## HfTi5N4 (P-1), neutral Ti vacancy (site 3 of 3), 30-atom cell
TASK results
near-Fermi-level density of states (DOS, window half-width ≈ 0.4 eV): 0.483 states/eV per atom

## GaAl4NAs4 (Cm), neutral N vacancy (V_{N}), 50-atom supercell
r2SCAN results
average nearest-neighbor outward relaxation at the defect site: 0.124 angstrom
maximum host-atom displacement: 0.496 angstrom

## ZrMoN2 (zirconium molybdenum nitride) (R-3), neutral Mo vacancy (V_{Mo}) (site 1 of 2), 48-atom supercell, referenced to the pure elements
LDA results
remark: doubtful: it includes the strain energy of another functional's geometry
defect formation enthalpy ΔH_f: 2.3 eV

## Ba2Pd3As3 (barium palladium arsenide) (Immm), neutral Ba vacancy (V_{Ba}) (next to 6 As and 8 Pd), 32-atom supercell, referenced to the pure elements
rev-vdW-DF2 results
remark: doubtful: it includes the strain energy of another functional's geometry
defect formation enthalpy ΔH_f: 4.1 eV

## Ti4GaC2Se(11-20) surface (P-6m2), film 7.8 angstroms in thickness
r2SCAN+D3(BJ)-ATM results
near-Fermi-level density of states (DOS, window half-width ≈ 0.2 eV): 0.625 states/eV per atom

## Ta4Co5 intermetallic (I4/mmm)
SevenNet-0 (machine-learned potential) results
formation energy per atom: -0.3 eV/atom

## NbV5CoRh (Pmm2)
PBEsol results
formation energy per atom: -0.2 eV/atom

## ordered HfSe1.25S0.75 (Pm)
r2SCAN+D3(BJ) results
volumetric mass density: 6.806 g/cm3
nearest-neighbor distance averaged over all atoms: 2.592 angstrom
lattice parameter a: 6.411 angstrom
unit cell dimension b: 3.711 angstrom
lattice parameter c: 12.56 angstrom
∠(a, c) of the conventional cell: 100.3 °

## Sc5Si2Te2 (Cmce)
PBEsol results
V/N: 21 A^3/atom

## MnTeMoO6, neutral Mo vacancy (V_{Mo}) in a sheet, 36-atom supercell
r2SCAN results
calculated widest gap in the density of states around E_F: 0.621 eV
calculated E_LUMO − E_HOMO: 0.621 eV

## SrNiTeO6(11-20) surface (P312), film 10.0 angstroms in thickness
HSE06 results
nearest-neighbor distance averaged over all atoms: 1.896 angstrom
z_max − z_min of the slab's atomic positions: 9.636 angstrom
shortest interatomic contact: 1.691 angstrom

## Pt4Cu3Al3 intermetallic (P1), neutral Cu vacancy (V_{Cu}) (next to 2 Al, 4 Cu and 5 Pt), 30-atom supercell
r2SCAN results
near-Fermi-level density of states (DOS, window half-width ≈ 0.4 eV): 0.383 states/eV per atom

## Ca2LaAl9 intermetallic (R-3m), Sr substitutional on La (Sr_{La}), 1 in every 4 substituted
HSE06 results
near-Fermi-level density of states (DOS, window half-width ≈ 0.4 eV): 0.367 states/eV per atom

## La2In (Pnma), (001) surface, 9.8 Å film
HSE06 results
remark: doubtful: it includes the strain energy of another functional's geometry
surface formation energy: 0.9 J m⁻²

## Li2BaCaP2 (P-3m1), (11-20) surface, 11.0 Å film
r2SCAN+SOC results
CBM depth below vacuum: 2.1 eV

## Hf2Ti2Cr3N7 (hafnium titanium chromium nitride) (R3m), As substitutional on N (As_{N}) (site 6 of 7), 4.76% As substitution
PBEsol results
remark: doubtful: the cells may be in different spin or electronic states, so their differences needn't come from the stated change
spin polarisation near the Fermi level: -15.50 %
net magnetic moment of the simulation cell (spin only): 11.72 Bohr magnetons

## ordered Ba0.5Sr2.5Pd2Cd2 (C2)
PBEsol results
remark: doubtful: it relaxed to a cell whose proportions differ from the given one's by over 8%
V/N: 28 A^3/atom

## Y6In2N (yttrium indium nitride) (Fm-3m), (111) surface, film 16.6 angstroms in thickness
r2SCAN results
surface formation energy: 1.1 J m⁻²

## CoGa2 (Cmcm)
PBEsol results
B_0: 146 GPa

## BeCdSe2 (P-4m2), neutral Be vacancy, 32-atom cell, from the pure elements
TPSS results
remark: doubtful: it includes the strain energy of another functional's geometry
defect formation enthalpy ΔH_f: 3.1 eV

## MgPd3Cu2 intermetallic, film, in (10-10) orientation,, approx. thickness: 7 Å, orientation: {211} (parent cubic basis), substitution: Ni for outermost Cu
PBEsol results
remark: doubtful
spin polarisation near the Fermi level: -55.40 %

## MnRhCoZn intermetallic (F-43m), (110) surface, film 6.1 angstroms in thickness
HSE06 results
net magnetization: 1.6 μB/atom

## RuCoCu2Al6 intermetallic (P3m1), (11-20) surface, film 8.2 angstroms in thickness
r2SCAN results
nearest-neighbor distance averaged over all atoms: 2.429 angstrom
z_max − z_min of the slab's atomic positions: 6.357 angstrom
shortest interatomic contact: 2.314 angstrom

## A15 Mo3Ir, Pb substitutional on Ir (Pb_{Ir}), 25% Pb substitution
r2SCAN+rVV10 results
near-Fermi-level density of states (DOS, window half-width ≈ 0.4 eV): 0.860 states/eV per atom